We ran DFT-HSE06 on BaSrAg2P2 [No. 164] ((0001) plane strained biaxially by -2.4%) and found that its computed bandgap energy is 0.39 eV.